Calculated properties

monoclinic MgBeCd₄Zn₂Te₈ (Cm)
functional: r²SCAN
electron effective mass: 0.13 m_e

orthorhombic magnesium vanadium oxide (MgV₂O₅) (Cmcm)
functional: r²SCAN
electron effective mass: 2.73 m_e

monoclinic Bi₂SSeTe (P2₁/m)
functional: rev-vdW-DF2
remark: doubtful: the gap is so narrow that the bands may be inverted
electron effective mass: 0.13 m_e

rhombohedral barium lead niobium oxide (BaPb₂Nb₂O₈) (R3m)
functional: GGA-PBEsol
electron effective mass: 1.16 m_e

monoclinic tin hafnium zirconium sulfide (Sn₄HfZr₃S₁₂) (Pm)
functional: GGA-PBEsol
electron effective mass: 0.66 m_e

rhombohedral indium aluminum selenide (InAlSe₃) (R3m)
functional: TASK
remark: doubtful
electron effective mass: 0.20 m_e

cubic AgBC₄N₄ (P4̄3m)
functional: TPSS
electron effective mass: 2.63 m_e

In2AlGaS3Se, sheet
functional: TPSS
electron effective mass: 0.27 m_e

monoclinic lanthanum yttrium indium telluride (La₂YIn₃Te₆) (C2/m)
functional: r²SCAN
remark: doubtful
electron effective mass: 0.65 m_e

cubic Ba₄As₂S (Fd3̄m)
functional: HLE17
electron effective mass: 0.67 m_e

BiSbTe3 (Pmn21), sheet, 1 layer
functional: rVV10
electron effective mass: 0.12 m_e

rhombohedral Hf₃S₃Se₂Te (R3)
functional: r²SCAN+D3(BJ)
electron effective mass: 0.56 m_e

monoclinic titanium tin platinum sulfide (TiSnPtS₆) (Cm), atomically thin sheet, 2-layer
functional: HSE
remark: doubtful
electron effective mass: 0.64 m_e

Sn3GeS4Se4 (Pm)
functional: r²SCAN+D3(BJ)
remark: doubtful
electron effective mass: 0.41 m_e

hexagonal cadmium bromide (CdBr₂) (P6₃mc)
functional: HSE12s
electron effective mass: 0.30 m_e

CuTa2O6 (P-1)
functional: GGA-PBEsol
remark: not the ground state; doubtful: the gap is so narrow that the bands may be inverted
electron effective mass: 1.89 m_e

MgCd2ZnS4 (R3m)
functional: GAM
electron effective mass: 0.21 m_e

monoclinic magnesium sulfide (MgS) (Cm)
functional: GGA-PBEsol
electron effective mass: 0.25 m_e

Ga6Se5S (Cm), sheet, 2 layers
functional: rVV10
electron effective mass: 0.14 m_e

MoTe2 (P-6m2), sheet, 1 layer
functional: TASK
electron effective mass: 0.49 m_e

tetragonal KRbCl₄F₂ (P4/mmm)
functional: HSE
electron effective mass: 0.62 m_e

Mg2Al2Se3Te2 (P-3m1), sheet, 2 layers
functional: r²SCAN+D4
electron effective mass: 0.27 m_e

trigonal calcium lead iodide (Ca₂PbI₆) (P3̄1m), atomically thin sheet, 2-layer
functional: vdW-DF3-opt1
electron effective mass: 0.76 m_e

Mg2GeSe4 (I-42m)
functional: r²SCAN
electron effective mass: 0.74 m_e

monoclinic potassium rubidium silver oxide (K₂RbAg₃O₆) (P2/m)
functional: r²SCAN-L
electron effective mass: 0.80 m_e

Mg2BrI3 (Pm), sheet, 3 layers
functional: r²SCAN+D3(BJ)
electron effective mass: 0.42 m_e

monoclinic magnesium molybdenum tungsten nitride (Mg₂MoWN₄) (C2/m)
functional: GGA-PBEsol
electron effective mass: 0.62 m_e

monoclinic cesium lithium cadmium oxide (CsLiCd₃O₄) (Cm)
functional: GGA-PBEsol
electron effective mass: 0.23 m_e

Rb2MgHF3 (Immm)
functional: r²SCAN
electron effective mass: 0.75 m_e

tetragonal Zn₂PBr (I4̄2d)
functional: HSE
electron effective mass: 0.18 m_e

InBiS (C2/m), sheet, 3 layers
functional: rVV10
electron effective mass: 0.12 m_e

monoclinic LiCd₂GaSe₃S (Cm)
functional: GGA-PBEsol
electron effective mass: 0.15 m_e